the reaction MoI4(g) + SiH4(g) → Mo(s) + SiI4(g) + 2 H2(g); CCSD(T) with measured sublimation enthalpies; reaction enthalpy at 298 K: -2.49 eV
the reaction Ir(Me-amd)(CO)2(g) → Ir(s) + CH3CHNCH3(g) + HCN(g) + 2 CO(g) + 1/2 H2(g), Me-amd: N,N'-dimethylacetamidinate; ωB97M(2) with measured sublimation enthalpies (remark: the same calculation in ωB97M-V missed its lab check); reaction enthalpy at 298 K: 2.70 eV
reaction Rh(CH2CHCHCH2)Cp(g) + 18 HCOOH(g) → Rh(s) + 27 CO(g) + 29/2 H2(g) + 9 H2O(g); CCSD(T) with measured sublimation enthalpies; reaction enthalpy at 298 K: 13.70 eV
reaction of RuO4 gas with 2 N2H4 gas to form solid ruthenium, 2 N2(g) and 4 H2O(g); ωB97M-V with measured sublimation enthalpies (remark: this method missed its lab check); reaction enthalpy at 298 K: -11.26 eV
the reaction Ti(N(CH3)2)4(g) + 3 SiH3Cl(g) → TiSi2(s) + SiHCl3(g) + 4 CH3NCH2(g) + 6 H2(g); CCSD(T) with measured sublimation enthalpies and rev-vdW-DF2's formation energy of the solid; reaction enthalpy at 298 K: 3.55 eV
reaction Co(iPr-dad)2(g) + 2 SiH4(g) → CoSi2(s) + 4 CH3CHCH2(g) + 4 HCN(g) + 6 H2(g), iPr-dad: 1,4-diisopropyl-1,4-diazabutadiene; ωB97M-V with measured sublimation enthalpies and rev-vdW-DF2's formation energy of the solid (remark: this method missed its lab check); reaction enthalpy at 298 K: 4.82 eV
reaction of gaseous MoF6 with 7/2 SiH3N(CH3)2(g) to give solid MoSi2, 3/2 SiF4(g), 7/2 HN(CH3)2(g) and 7/2 H2(g); ωB97M-V with measured sublimation enthalpies and rev-vdW-DF2's formation energy of the solid (remark: this method missed its lab check); reaction enthalpy at 298 K: -9.19 eV
reaction Ta((CH3)3CN)(N(CH3)2)3(g) + 2 SiH3CH3(g) → TaSi2(s) + CH3C(CH2)CH3(g) + 1/3 CH3CHCH2(g) + 3 CH3NCH2(g) + HCN(g) + 13/2 H2(g); ωB97M(2) with measured sublimation enthalpies and rev-vdW-DF2's formation energy of the solid (remark: the same calculation in ωB97M-V missed its lab check); reaction enthalpy at 298 K: 6.29 eV